First-principles data

crystal & space group & system & theory & heat of solution of Cl on C's site [eV] & heat of solution of Cl on C's site at saturation [eV] & change of volume by one atom of Cl on C's site [Å³] \\
\hline
C4HfNb3 & #221 & dilute Cl impurity & r2SCAN & 0.70 & 2.78 & 13.9 \\
HfTa2C2 & Immm & dilute Cl solute & r2SCAN & 2.15 & 4.95 & 7.4 \\
C4Ta2V3 & #12 & dilute Cl impurity & r2SCAN & 1.24 & 3.55 & 9.9 \\
C3NbTi2 & #62 & dilute Cl impurity & r2SCAN & -0.26 & 2.11 & 10.7 \\
TaNb4C4 & I4/m & dilute Cl solute & r2SCAN & 1.92 & 3.91 & 9.3 \\
C3MoTi3 & #63 & dilute Cl impurity & r2SCAN & 0.41 & 2.93 & 10.9 \\
AlC2Nb4 & #63 & dilute Cl impurity & r2SCAN & 1.34 & 3.51 & 9.8 \\
rock-salt CTa & #225 & dilute Cl impurity & r2SCAN & 2.75 & 4.51 & 11.6 \\